Calculations on ordered ZnSe<sub>0.5</sub>S<sub>0.5</sub> (space group P3m1) (-1% uniaxial strain parallel to [11-20]) with HSE06 yield a computed band gap of 2.67 eV.
Calculations on HfSSe (space group P2/m) (biaxially strained by +1.5% in the (100) plane) with MACE-MPA-0+D3(BJ) (machine-learned potential) yield an energy relative to the unstrained cell of 4.657 meV/atom and a mean in-plane stress, positive in tension of 2.114 GPa.
With r2SCAN, we obtain for SbP5As6 (space group Cm) a density of states within about 0.4 eV of the Fermi level of 0.132 states/eV per atom.
With r2SCAN, we obtain for orthorhombic RbK₂Co₂O₄ (space group #22) a net moment of 0.00 μB per atom.